Calculated properties

compound & case & functional & remark & Ec (intrinsic, max. path slope, forward) [MV/cm] & backward-switching intrinsic Ec, from the steepest gradient of the energy–polarization path [MV/cm] \\
\hline
polar Pca2₁ HfO₂ containing Ba on 3.12% of cation sites together with compensating O-site vacancies on 1.56% of O sites & (001) film at -1% biaxial strain, one quasi-random Hf31BaO63 cell, uniform polarization reversal with oxygen crossing the cation planes, through Pbcm & r2SCAN & the same calculation in r2SCAN+rVV10 missed its lab check; real films switch at far lower fields & 21.9 & 20.0 \\
wurtzite AlN with 33.3% Gd on the cation sublattice & (0001) film at -2% biaxial strain, one quasi-random Al32Gd16N48 cell, uniform polarization reversal through the layered hexagonal structure & PBEsol & the same calculation in r2SCAN+rVV10 missed its lab check; real films switch at far lower fields & 39.6 & 38.4 \\
HfO₂:Ce (Pca2₁, Ce on 6.25% of cation sites) & (111) film at -2% biaxial strain, one quasi-random Hf30Ce2O64 cell, uniform polarization reversal with oxygen crossing the cation planes, through Pbcm & r2SCAN & the same calculation in r2SCAN+rVV10 missed its lab check; real films switch at far lower fields & 19.4 & 18.4 \\
polar orthorhombic (Pca21) HfO2 & (111) film at +1% biaxial strain, uniform polarization reversal with oxygen crossing the cation planes, through Pbcm & r²SCAN+rVV10 & this method missed its lab check; real films switch at far lower fields & 18.1 & 18.0 \\
Hf₀.₅Zr₀.₅O₂:Ce (Pca2₁, Ce on 6.25% of cation sites) & (001) film at +1% biaxial strain, one quasi-random Hf15Zr15Ce2O64 cell, uniform polarization reversal through the tetragonal structure & LDA & the same calculation in r2SCAN+rVV10 missed its lab check; the tetragonal structure is no minimum here, so the path may pass by others; real films switch at far lower fields & 11.5 & 11.3 \\
polar Pca2₁ Hf₀.₅Zr₀.₅O₂ containing Mg on 3.12% of cation sites together with compensating O-site vacancies on 1.56% of O sites & (111) film at +3% biaxial strain, one quasi-random Zr16Hf15MgO63 cell, uniform polarization reversal with oxygen crossing the cation planes, through Pbcm & r²SCAN+rVV10 & this method missed its lab check; real films switch at far lower fields & 17.1 & 16.4 \\
polar Pca2₁ HfO₂ containing Al on 6.25% of cation sites together with compensating O-site vacancies on 1.56% of O sites & (001) film at -1% biaxial strain, one quasi-random Hf30Al2O63 cell, uniform polarization reversal with oxygen crossing the cation planes, through Pbcm & r²SCAN+rVV10 & this method missed its lab check; real films switch at far lower fields & 18.9 & 15.1 \\
polar Pca2₁ HfO₂ containing Ca on 3.12% of cation sites together with compensating O-site vacancies on 1.56% of O sites & (111) film at +3% biaxial strain, one quasi-random Hf31CaO63 cell, uniform polarization reversal with the polar and spacer layers swapping roles & PBEsol & the same calculation in r2SCAN+rVV10 missed its lab check; another path to the same state is lower; real films switch at far lower fields & 11.1 & 10.6 \\
polar Pca2₁ HfO₂ containing Mg on 6.25% of cation sites together with compensating O-site vacancies on 3.12% of O sites & stress-free, one quasi-random Hf30Mg2O62 cell, uniform polarization reversal with oxygen crossing the cation planes, through Pbcm & r²SCAN+rVV10 & this method missed its lab check; real films switch at far lower fields & 22.4 & 16.8 \\
V- and N-doped o-HfO₂ (Pca2₁), V on 3.12% of cation sites and N on 1.56% of anion sites & stress-free, one quasi-random Hf31VO63N cell, uniform polarization reversal through the tetragonal structure & LDA & the same calculation in r2SCAN+rVV10 missed its lab check; the tetragonal structure is distorted; real films switch at far lower fields & 21.9 & 22.7 \\
wurtzite AlN with 8.33% Lu on the cation sublattice & (0001) film at -1% biaxial strain, one quasi-random Al44Lu4N48 cell, uniform polarization reversal through the layered hexagonal structure & r²SCAN+rVV10 & this method missed its lab check; real films switch at far lower fields & 39.4 & 39.4 \\
polar Pca2₁ ZrO₂ containing Gd on 6.25% of cation sites together with compensating O-site vacancies on 1.56% of O sites & (111) film at 0% biaxial strain, one quasi-random Zr30Gd2O63 cell, uniform polarization reversal with oxygen crossing the cation planes, through Pbcm & r2SCAN & the same calculation in r2SCAN+rVV10 missed its lab check; real films switch at far lower fields & 16.0 & 14.8 \\